First-principles data

With r2SCAN-D4//ωB97X-D3(BJ), we obtain for the gas-phase dissociative ionization e⁻ + AlH3(NEtMe2) → AlH2(NEtMe2) + H⁺ + 2 e⁻ (remark: not checked against measurements) a 0 K thermochemical limit for the reaction of 17.16 eV. Calculations on the reaction Sn* + NbCl5(g) → [1 Nb in Sn's place, with 1 Cl adsorbed]* + SnCl4(g) at a top Sn atom (originally bonded to 5 O) on bare r-SnO₂(110) (r = rutile) (A = 1.29 nm² per surface cell) with rev-vdW-DF2//r2SCAN+rVV10 (remark: not checked against measurements; sensitive to the slab's thickness) yield an energy of reaction for the conversion of -1.92 eV. Calculations on Zn at the fcc Cu Σ17(410)[001] symmetric tilt grain boundary (areal solute density 1/0.79 nm⁻²) with RPBE (remark: the same calculation in r2SCAN missed its lab check) yield an E_seg at the most favorable segregation site, relative to a substitutional site in bulk Cu (negative if bound) of -0.18 eV. Calculations on rutile TiO2 ((110) film at +2% biaxial strain, space group Ima2, the ideal rutile cell's axes a ≤ b) with LDA (remark: the same calculation in PBEsol on the r2SCAN+rVV10 structure missed its lab check) yield an electronic contribution to the permittivity along a of 7.14, an ε∞ along b of 7.14 and a high-frequency relative permittivity parallel to the c axis of 8.65. Calculations on the reaction [C6H4N3]* + Hf(NMe2)4 → NMe2* + [C6H4N3]Hf(NMe2)3 (Hf(NMe2)4 = tetrakis(dimethylamido)hafnium) at a full inhibitor layer of benzotriazole (bound by benzotriazole + OH* → C6H4N3* + H2O; 2.1 per nm²) on amorphous SiO₂ with 4.1 OH/nm² (slab cell with a surface area of 1.45 nm²) with r2SCAN+rVV10 (remark: not checked against measurements; an unconfirmed saddle; one patch of a glass that a learned potential made; the slab has a lower form) yield a ΔETS (vs. separated reactants) of -0.08 eV and an Ea from the adsorbed state of 0.78 eV. With r2SCAN, we obtain for Co on B's site in BN (F-43m) (charge -1, 3 unpaired electrons) an off-center displacement of Co of 0.00 Å. Calculations on an In atom (with a share of the trapped electrons; neighbours O at 2.21, 2.23, 2.29, 2.33 and 2.60 Å; nearest metal Ga at 2.60 Å; 1.83 Å from the defect) at an O vacancy holding one H (charge -1; as H on metal; the missing O was bonded to 2 In and 1 Ga; nearest metals Ga at 1.5 Å, In at 1.8 Å, In at 2.3 Å, Zn at 3.1 Å and Zn at 3.2 Å) in amorphous phase of InGaZnO₄ (3 K/ps quench) with r2SCAN (remark: a learned potential made the glass; it may ionize in a larger cell; metals trap two of the electrons, and in HSE06 such forms are almost never as stable as charge +1) yield a ns(defect) − ns(no defect) within the same atom's sphere of 0.13. Calculations on a Cl atom (bonded to Sn) of intact adsorbed SnCl4 on bare RuAl(110) (coverage 1.00 per nm²) with r2SCAN+rVV10 (remark: partly dissociated, with a bond stretched by over 18%; at best metastable, as a reacted form is lower) yield a bond length d(Cl-Sn) of 2.32 Å and a z − z(top heavy atom of the adsorbate-free surface) of 4.8 Å. Calculations on HF-mediated Ge–Sn bond scission in the GeSn model cluster GeF₃-SnH₃ in water (3 additional explicit H₂O, etchant at 1 mol L⁻¹, associative reaction path) with r2SCAN-D4/SMD//B3LYP-D4 (remark: this method missed its lab check; in ωB97M-V/SMD it lies below a neighboring minimum, so is no barrier from that side) yield a ΔG‡ of TS4 (H transfer) measured from the separated reactants at 25 °C of 142.1 kJ mol⁻¹ and a ΔG (separated reactants → TS5, H transfer, T = 25 °C) of 137.9 kJ mol⁻¹. With PBE0-D3(BJ)//ωB97X-D3(BJ), we obtain for the gas-phase dissociation Ge(CH2SiMe3)Cl3 → Ge(CH2SiMe3)Cl2 + Cl (remark: not checked against measurements) a BDE(0 K) of 3.93 eV. Calculations on a Ru atom (in C10H9Ru; bonded to 10 C, and to Pt of the surface) of the adsorbed product of the step RuCp2 → C10H9Ru* + H* (RuCp2 dissociates at a C-H bond of a ring) on clean (111) surface of platinum (surface coverage 0.94 nm⁻²) with RPBE ΔSCF on r2SCAN+rVV10 geometries (remark: not checked against measurements; the program warned about the relaxation's electronic state; the product may have lower forms; less sure for a transition metal in a compound) yield a core-level Ru 3d5/2 binding-energy shift (relative to Ru bonded to 10 C in gaseous RuCp2, after adding the adsorbate-free surface's work function) of 0.26 eV. Calculations on a free pair of neutral helium and hafnium atoms (putative electronic ground state) with scalar-relativistic r2SCAN yield a highest occupied molecular orbital energy at a separation of 0.8 Å of -4.59 eV, a highest occupied molecular orbital energy at a separation of 0.9 Å of -4.45 eV, a highest occupied molecular orbital energy at a separation of 1 Å of -4.34 eV, a highest occupied molecular orbital energy at a separation of 1.1 Å of -4.25 eV, a highest occupied molecular orbital energy at a separation of 1.2 Å of -4.17 eV and a highest occupied molecular orbital energy at a separation of 1.3 Å of -4.11 eV. Calculations on a slab model of the orthorhombic Pca21 Hf₀.₅Zr₀.₅O₂ (111) surface (free-standing, 5 cation layers) (c is the polar axis, cation planes alternate between Hf and Zr, in-plane strain +1.5% (biaxial), nothing adsorbed) with r2SCAN on r2SCAN+rVV10 geometries (remark: not checked against measurements; includes the effect of the field from its faces' net charge) yield a surface excess energy per unit area, averaged over both sides and referenced to the equally strained crystal of 1.447 J/m2 and an E − E_bulk(monoclinic P21/c, unstrained) of 488.1 meV per cation. Calculations on the reaction SiH2Cl2* → SiH2Cl* + Cl* on Ni/Si-terminated NiSi(111) precovered with 1.9 acac per nm² (1.54 nm² cell, acac: acetylacetonate) with RPBE//rev-vdW-DF2 yield a reverse activation energy relative to the separately adsorbed products of 1.23 eV and a transition-state energy referenced to the vapour-phase reactant of 0.73 eV. With r2SCAN, we obtain for an O atom (bonded to 2 In and 2 Zn at 1.95 to 2.35 Å) in amorphous phase of In-Ga-Zn-O with 5:1:3 cation stoichiometry (undefected host, quenched structure no. 4) (remark: such values missed their lab check; a learned potential made the glass) a ¹⁷O quadrupolar coupling constant C_Q of 2.30 MHz and an electric-field-gradient (EFG) asymmetry η of 0.69. With rev-vdW-DF2, we obtain for cyclo[C(CH₂CH₃)(SiCl₂)CHCHCHCH]* on Si-terminated IrSi(011) (lattice axes b < a < c) (remark: this method missed its lab check) a formation energy relative to CH₄(g), SiH₄(g), HCl(g) and H₂(g) of 2.40 eV.